First-principles data

Compound	Symmetry	Method	Magnetic moment [Bohr magnetons per atom]
FeNi2Pd8	C2/m	DFT (r2SCAN)	0.72
C13H13CuKN2O3S	P-1	r2SCAN+rVV10	0.03
NpAsTe	P21/m	r2SCAN+rVV10	0.00
Ba2PuHfO6	R-3	r2SCAN+U	0.40
CaTiAs	P4/nmm	DFT (r2SCAN)	0.00
Sr2CeOsO6	P21/c	DFT (r2SCAN)	0.00
FeTiO3	Cmcm	r2SCAN+U	0.00
Sc2I3Br	C2/m	r2SCAN+rVV10	0.00
Zr2NiZn	P4/mmm	DFT (r2SCAN)	0.00
Nb5Fe	P4/mmm	DFT (r2SCAN)	0.00
Ni15In4Si	P4/mmm	DFT (r2SCAN)	0.19
CoSi(BO3)2	R-3	r2SCAN+U	0.30
La6CrGe2Se14	P1	r2SCAN+rVV10	0.17
HgH2F5	P1	r2SCAN+rVV10	0.00
La5FeRe3O16	P-1	r2SCAN+U	0.08
CoNi4Pt	Imma	DFT (r2SCAN)	0.87